crystal  space group  case  functional  workfunction [eV]
LaRuPtSi2  P4/nmm  (103) slab  r²SCAN  4.01
Ni2Ge  P63/mmc  (11-24) slab, ISPIN = 1  r²SCAN  4.80
NiAs-type NbS  P63/mmc  (20-21) slab  r²SCAN  3.89
Li12Al13O26  P-1  (010) slab  r²SCAN  6.83
NbW2B  Cmcm  (101) surface  r²SCAN  4.67
Ca2NiSi3  Fddd  (001) slab, ISPIN = 1  r²SCAN  1.94
CaLaN3  Cmcm  (201) slab  r²SCAN  2.39
CaGa4  C2/m  (100) slab  r²SCAN  3.93
MoCo2Zn  Fm-3m  (211) slab  r²SCAN  4.29
Mg2Ni3Pt  R-3m  (21-31) surface  r²SCAN  3.93
NdNi2Si2  I4/mmm  (112) slab, ISPIN = 1  r²SCAN  4.06
DyCo2Ga  Pmma  (001) slab  r²SCAN  3.60